First-principles data

| formula | symmetry | system | theory | remark | result |
|---|---|---|---|---|---|
| Ni7Sn | Fm-3m | platinum on the nickel site (PtNi) (next to 12 Ni), 1 of 28 replaced | r²SCAN | - | density of states within about 0.4 eV of the Fermi level 0.947 states/eV per atom; spin polarisation near the Fermi level -58.26 %; largest spin moment on one atom 0.834 μB |
| In4HgSeTe2 | P2/m | - | GGA-PBEsol | - | density of states within about 0.4 eV of the Fermi level 0.385 states/eV per atom |
| MgZnGa2Al2O8 | Imm2 | - | GGA-PBEsol | doubtful | hole mass (harmonic mean over directions) 1.972 m_e |
| CaPt3P | I4mm | - | PET-OMat-S (machine-learned potential) | - | shear modulus (Hill average) 50.61 GPa; Young's modulus (Hill average) 135.3 GPa; elastic constant C11 188.8 GPa; elastic constant C12 104.5 GPa; elastic constant C13 106.9 GPa; elastic constant C33 236.8 GPa |
| Sn3Si3N8 | C2 | neutral nitrogen vacancy (VN) (site 3 of 4), cell size N_atoms = 28 | r2SCAN0 | doubtful | theoretical widest gap near the Fermi level 1.982 eV |
| Mg7In2(11-20) surface | P-31m | 5.5 Å slab | r²SCAN | doubtful: the cells may differ in a second way, such as a distortion that only some of them made, so their differences needn't come from the stated change | density of states within about 0.2 eV of the Fermi level 0.359 states/eV per atom |
| NiAgCu4Al2 | R3m | neutral aluminum-on-nickel antisite (AlNi), 32 atoms per supercell, pure elements as reference | GGA-PBEsol | - | defect formation energy 0.3 eV |
| SnGe3O8 | P2/m | - | r²SCAN | - | lattice constant a 4.483 Å; lattice constant b 2.959 Å; lattice constant c 9.023 Å |
| Ca2Au3Zn6 | P-62m | - | GGA-PBEsol | - | volume 19 Å³/atom |
| AlGaSn2Te2 | P2/m | - | HSE06+D3(BJ) | - | volume 31 Å³/atom |
| TaW2Mo5 | I4/mmm | zirconium on the tungsten site (ZrW), 1 of 8 replaced | HISS | - | density of states within about 0.4 eV of the Fermi level 0.360 states/eV per atom |
| Sr2CaAu2 | P4/mbm | neutral strontium-on-calcium antisite (SrCa), 40 atoms per supercell, pure elements as reference | GGA-PBEsol | - | defect formation energy 0.1 eV |
| CuI | P-3m1 | S substituting for I, 1 in 18 | r2SCAN+D3(BJ) | - | net spin moment of the cell 1 μB; largest spin moment on one atom 0.122 μB |
| Sr4BiP2 | I-42d | silicon on the bismuth site (SiBi), 1 of 4 replaced | HSE | - | density of states within about 0.4 eV of the Fermi level 0.595 states/eV per atom |
| SrNiAgGe(100) surface | P4/nmm | 5.9 Å slab | vdW-DF3-opt2 | - | theoretical band gap 0.0 eV |
| ZrAu2Ga(110) surface | Fm-3m | 4.6 Å slab | r²SCAN | - | surface energy 1.1 J/m2 |
| MgCd2S2Se | Imm2 | antimony on the selenium site (SbSe), 1 of 5 replaced | r2SCAN+D3(BJ)-ATM | - | net spin moment of the cell 1 μB; largest spin moment on one atom 0.313 μB |
| SrAu2AgZn2 | P-3m1 | - | r²SCAN | doubtful | density of states within about 0.4 eV of the Fermi level 0.386 states/eV per atom |
| Mg3GeSi4N8 | C2 | neutral magnesium-on-silicon antisite (MgSi) (site 2 of 3), cell size N_atoms = 32 | WC | doubtful | theoretical widest gap near the Fermi level 0.778 eV |
| Zr6PtPd | I4/mmm | - | MACE-MPA-0 (machine-learned potential) | - | shear modulus (Hill average) 43.22 GPa; Young's modulus (Hill average) 116.6 GPa; elastic constant C11 182.6 GPa; elastic constant C12 102.0 GPa; elastic constant C13 114.2 GPa; elastic constant C33 139.4 GPa |
| Ni2AgAl3 | P3m1 | - | SCAN | - | density of states within about 0.4 eV of the Fermi level 0.465 states/eV per atom |
| HfZrBi | I4mm | neutral zirconium-on-bismuth antisite (ZrBi), cell size N_atoms = 27 | rev-vdW-DF2 | - | density of states within about 0.4 eV of the Fermi level 0.864 states/eV per atom |
| Ti8Al2C3N3 | P-3m1 | - | PET-OMat-S (machine-learned potential) | - | elastic constant C44 130.5 GPa; Poisson's ratio (Hill average) 0.212 |
| Mg4Hf4Cu3AgZn4 | P-43m | - | r²SCAN | - | density 8.546 g/cm³; mean distance to the nearest neighbour 2.757 Å; lattice constant a 6.435 Å; mean distance from Cu to its 8 nearest neighbours 2.772 Å; mean distance from Ag to its 8 nearest neighbours 2.831 Å |